Simulation summary

Calculations on a Si atom (bonded to 3 Cl and Si, and to O and Ru of the surface) of intact adsorbed Si2Cl6 on Ru(0001), with a quarter layer of O in hcp hollows (2×2) (coverage 0.99 per nm²) with PBEsol ΔSCF on r2SCAN+rVV10 geometries (remark: its lab check passed, but had no case like this; at best metastable, as a reacted form is lower) yield a Si 2p3/2 core-level binding energy (CLBE, Fermi-level reference, aligned to one measured peak) of 101.33 eV. Calculations on AlMe2Cl adsorbed on bare amorphous Al2O3 (coverage 0.90 × 10¹⁴ cm⁻², molecular state) with ωB97M-V//r2SCAN+rVV10 (remark: not checked against measurements; one small patch, and a learned potential made the glass; counts from the monomer, though the vapour can be largely dimers; at best metastable, as a reacted form is lower in r2SCAN+rVV10) yield an adsorption energy (negative if bound) of -2.81 eV. Calculations on interstitial oxygen in a stack of amorphous Al2O3 sandwiched between TiN(001) electrodes with 5.2 more O atoms per nm² (9.0 Å from the electrode's outer plane at interface 2, in the amorphous Al2O3, 8.6×10¹³ per cm²) with LAK (remark: one site in one model) yield a defect charge state q at the Fermi level of the electrode of -2 e, a ΔN_Bader of the electrode due to the defect (positive for electrons gained) of -0.64 and a Bader partial charge of O of -1.71 e. With HSE06-D3(BJ)//r2SCAN+rVV10, we obtain for the etch step (*GeH)(*Si)2SiH + HCl(g) → (*GeH)(*Si)SiHCl + *SiH (HCl breaking the Si-Si back bond) on Si0.5Ge0.5(100)(2×1) with two H per dimer (one on each atom) (reacting Si initially bonded to H (1.49 Å), Si (2.35 Å), Si (2.36 Å) and Ge (2.46 Å), breaking the 2.36 Å bond, cell area 1.22 nm²) (remark: r2SCAN+rVV10 missed its lab check on barriers; a lower path may exist; one random arrangement of the alloy) an E_a (from the adsorbed state) of 1.46 eV, a relative TS energy (separated reactants = 0) of 1.23 eV, an energy barrier for the reverse reaction of 1.52 eV and a largest energy rise from any state to a later one on the reaction profile (overall barrier) of 1.46 eV. With transition-state theory on optB88-vdW//r2SCAN+rVV10, we obtain for the reaction Ru(tmm)(CO)3 → Ru(tmm)(CO)2* + CO* (Ru(tmm)(CO)3 = tricarbonyl(trimethylenemethane)ruthenium) at a full inhibitor layer of trimethoxy(propyl)silane (bound by Si(nPr)(OMe)3 → SiC5H13O2* + CH3O*; 1.3 per nm²) on pristine C54-TiSi2(001) (in-plane cell area 1.57 nm², pressure of the gas 10 Pa) (remark: not checked against measurements; from a constrained structure, not a true saddle; the inhibitors move aside, over an unknown barrier; the product can fall back, so it assumes a further step that takes 1 s; the slab has a lower form; the top may be a constrained point on the way into the layer; with estimated vibrations) a log₁₀ of the net reaction rate per surface site (s⁻¹) at 150 °C, side reactions ignored of -0.9, a log₁₀ of the net reaction rate per surface site (s⁻¹) at 250 °C, side reactions ignored of -3.7 and a log₁₀ of the net reaction rate per surface site (s⁻¹) at 350 °C, side reactions ignored of -5.5. With r2SCAN meta-GGA, we obtain for an O atom (bonded to 2 In and 2 Ga; 3.47 Å from the defect) at an O vacancy holding one H (charge -1; as H on metal; the missing O was bonded to 1 In, 2 Ga and 1 Zn; nearest metals Ga at 1.8 Å, In at 2.0 Å, In at 2.2 Å, Zn at 2.5 Å and In at 3.2 Å) in amorphous multicomponent oxide with In, Ga and Zn cations in a mole ratio of 1:2:1 (remark: not checked against measurements; a learned potential made the glass; the structure isn't a minimum in HSE06; metals trap two of the electrons, and in HSE06 such forms are almost never as stable as charge +1; without the cell's charged background, about 0.2 eV higher per unit of positive charge; with the core hole its sign may differ) an initial-state O 1s core-level binding energy shift relative to the O average in the defect-free film of -0.26 eV and an initial-state ΔBE(O 1s) vs. the same atom without the defect of -0.22 eV. With transition-state theory on optB88-vdW//r2SCAN+rVV10, we obtain for the reaction C6H4N3* + H2O → benzotriazole + OH* at a full inhibitor layer of benzotriazole (bound by benzotriazole + NH2* → C6H4N3* + NH3; 3.4 per nm²) on amorphous Si3N4 with 4.3 NH2 and 4.3 NH per nm² (1.16 nm² cell, gas at 10 Pa) (remark: r2SCAN+rVV10 missed its lab check on layers' densities and losses; its edge-sharing tetrahedra may be unusually reactive; one patch of a glass that a learned potential made; the loss may only thin the layer; the saddle covers only part of the step; the slab has a lower form; the top comes before the co-reactant splits) a log₁₀ of the net reaction rate per surface site (s⁻¹) at 150 °C, side reactions ignored of -13.9, a log₁₀ of the net reaction rate per surface site (s⁻¹) at 250 °C, side reactions ignored of -11.3, a log₁₀ of the net reaction rate per surface site (s⁻¹) at 350 °C, side reactions ignored of -9.5 and a log₁₀ of the net reaction rate per surface site (s⁻¹) at 450 °C, side reactions ignored of -8.1. With r2SCAN+rVV10, we obtain for a lone iridium adatom at a B step on Ir(111) whose edge has silicon in every second site (remark: this method missed its lab check on metal adatoms; the adatom is metastable, as it's lower once it enters or rearranges the surface; the program warned about an electronic state; the added element's arrangement is assumed) an adatom binding energy at the foot of the step, relative to the free atom (negative if bound) of -6.905 eV. Calculations on slip by 1/2[1-10] on the (111) plane in cubic BP (boron monophosphide) (space group No. 216) (glide-set slip) with PBEsol on r2SCAN geometries (remark: not checked against measurements) yield an unstable stacking-fault energy, also relaxed sideways of 2761 mJ/m². With LDA on r2SCAN+rVV10 geometries, we obtain for a metal–ferroelectric–metal stack (P4mm KNbO3 (001) film, NiAl (001) electrodes with Ni termination, short-circuited) (17 cation layers, NbO2-terminated, CsCl-type NiAl strained to match the film, abrupt interfaces, single domain) (remark: the same calculation in r2SCAN+rVV10 missed its lab check; sensitive to the k-mesh; carriers spilled into the film in r2SCAN+rVV10, so barriers and fields reflect a pinned band edge, not the interface; includes any change in the interface's bonding) a change in electron Schottky barrier height on polarization reversal (P away from minus toward the electrode) of 0.34 eV. Calculations on the fcc Ir(111)/NaCl-type TaN(001) (4 atomic layers)/fcc Ir(111) stack (stack listed bottom to top, 15:10:15 surface unit cells, maximum strain 1.5%, twist between close-packed rows of successive crystals 4° then 4°, leads twinned) with r2SCAN meta-GGA (remark: this method missed its lab check; an idealized interface) yield an interface work of adhesion, TaN/top Ir of 4.19 J/m2. Calculations on H in fcc Cu (at the Σ3 (111)[1-10] coherent twin STGB) (interstitial solute, areal density 6.02 nm⁻²) with PBEsol + Landauer transport (remark: the same calculation in r2SCAN missed its lab check on pure metals' clean boundaries; the solute hardly binds there; the solute's site lies off the boundary plane; may not be converged) yield an impurity-induced excess boundary resistance (resistance × area) of 0.0847 fΩ m², an area-normalized resistance of 0.111 fΩ m², an average reflection probability R of 11.0 % and a conductance per area from the Landauer formula of 0.9917 ×10¹⁵ S/m². With ωB97X-D3(BJ), we obtain for the formation of RuCl3 and SiH3Cl from RuCl4 and SiH3 via gas-phase abstraction (remark: a ground state's spin is unsure) a molar activation entropy from infinitely separated reactants along the doublet reaction path at 1 bar and 298 K of -101.5 J/(mol K) and a ZPE contribution to ΔH‡ relative to the separated reactants on the doublet surface of 2.3 kJ/mol. Calculations on an O atom (neighbours Ga at 1.89 Å (which has 4 O), Ga at 2.05 Å (5 O), In at 2.32 Å (5 O), In at 2.35 Å (5 O); 2.8 Å from the defect) at an O vacancy (charge 0; the missing O was bonded to 3 In and 1 Zn; nearest metals Zn at 1.6 Å, In at 1.6 Å, In at 2.3 Å, In at 2.5 Å and Ga at 3.6 Å) in amorphous InGaZnO4 with LAK on r2SCAN geometries (remark: such values missed their lab check; a learned potential made the glass) yield a nuclear quadrupole coupling constant C_Q of ¹⁷O of 2.26 MHz and a η (EFG) of 0.71. With r2SCAN meta-GGA, we obtain for Ru-for-Mo substitution in amorphous MoN (mean across local environments, one per site) (remark: not checked against measurements; a learned potential made the glass; sites were chosen for an easy hop of the host's atom) a vacancy-mediated migration barrier into an adjacent Mo vacancy of 1.13 eV. With binary-encounter-Bethe (BEB) theory on Hartree-Fock orbitals with an ωB97M-V threshold, we obtain for gaseous SnMe3(O2CH) (name: (formato)trimethyltin) (remark: not checked against measurements) a total electron-impact ionization cross section at the peak of 16.6 Å² and a position of the maximum in the electron ionisation cross-section of 78 eV. With PBEsol ΔSCF on HSE06 geometries, we obtain for an N atom (bonded to 2 Si at 1.66 to 1.68 Å with an angle of 88°; 0.0 Å from the defect's centre; 1.3 Å into the amorphous Si3N4 from the interface) at an N dangling bond (backed by two Si) (charge -1; 1.3 Å into the amorphous Si3N4 from the interface) in a stack of SiO2 on Si3N4 (model 2) (remark: atoms' shifts narrowly missed their lab check; one small model of the interface) an E_B − ⟨E_B⟩ for N 1s (average taken inside the amorphous Si3N4 without the defect) of -2.10 eV, a N 1s ΔBE (initial-state part, ref. mean BE inside a-Si3N4 without the defect) of -1.99 eV and a N 1s binding energy shift arising from final-state effects, relative to the average line inside the amorphous Si3N4 in the absence of the defect of -0.11 eV. With ωB97M-V//ωB97X-D3(BJ), we obtain for the gas-phase dissociative electron attachment e⁻ + Co(OMe) → Co⁻ + OCH3 (remark: not checked against measurements; a ground state's spin is unsure; spin-contaminated) a thermochemical onset at 0 K of 2.09 eV. Calculations on B on Si's site in diamond cubic Si (space group Fd-3m) (charge -1) with DFT (PBEsol) yield an isotropic on-site force constant of B of 13.1 eV/Å². Calculations on indium replacing carbon (In_C) in 4H-carborundum (polytype 4H, site C_h, q = -1, N_def = 1E20 cm^-3, carrier scattering excluded) with HSE06 (partly with r2SCAN force constants) + T-matrix and Boltzmann transport (remark: the same calculation in r2SCAN missed its lab check on dopants that give free carriers; from a small supercell, whose images affect the defect strongly) yield a mean phonon-defect scattering rate τ⁻¹ at 2 THz from the mass perturbation V_M alone of 1.2 ns⁻¹, a mean phonon-defect scattering rate τ⁻¹ at 3 THz from the mass perturbation V_M alone of 9.6 ns⁻¹, a mean phonon-defect scattering rate τ⁻¹ at 4 THz from the mass perturbation V_M alone of 66 ns⁻¹, a mean phonon-defect scattering rate τ⁻¹ at 6 THz from the mass perturbation V_M alone of 320 ns⁻¹, a mean phonon-defect scattering rate τ⁻¹ at 8 THz from the mass perturbation V_M alone of 81 ns⁻¹ and a mean phonon-defect scattering rate τ⁻¹ at 12 THz from the mass perturbation V_M alone of 74 ns⁻¹. With r2SCAN meta-GGA, we obtain for InAs (F-43m) at a substitutional Ge doping level of 6.6×10²⁰ cm⁻³ (As-site dopant fraction x = 3.7%) (neutral dopants in a periodic supercell, lattice constants fixed at the undoped r2SCAN+rVV10 values, without SOC) (remark: not checked against measurements) a doping shift ΔE_v of the lowest-energy component of the split VB edge of -0.437 eV, a spectral weight carried by the lowest component of the split valence band maximum of 11 %, an energy shift upon doping of the second-lowest component of the split valence band maximum of 0.144 eV and a spectral weight (SW) of the second lowest of the levels split from the top of the valence band of 88 %. Calculations on fluorine replacing oxygen (F_O) in rutile tin(IV) oxide (space group No. 136) (q = +1, defect density 1×10²⁰ cm⁻³, without phonon-carrier scattering, orientational average) with PBEsol (partly with r2SCAN force constants) + T-matrix and Boltzmann transport (remark: the same calculation in r2SCAN missed its lab check on dopants that give free carriers; the defect's scattering is probably a little low) yield a LTC at 300 K with the defect modelled solely by changes in interatomic force constants of 35.4 W/m·K. With r2SCAN meta-GGA, we obtain for slip by 1/3[2-1-10] on the (01-10) plane in hexagonal WC (tungsten monocarbide) (space group No. 187) (remark: not checked against measurements) an unstable stacking energy, atoms relaxed only perpendicular to the fault plane of 5107 mJ/m², a fractional slip displacement at the energy maximum, relaxed only along the plane normal of 0.5 and a τ_max (relaxed only along the normal) of 55.29 GPa. With r2SCAN+rVV10//rev-vdW-DF2, we obtain for an adlayer of EtCp on Mo(110) (1.12 nm² cell) (remark: not checked against measurements; at best metastable in rev-vdW-DF2; a forced packing, past saturation) an E_f per adsorbate at 4.5 nm⁻² (average, referenced to CH4(g) and H2(g)) of 6.68 eV.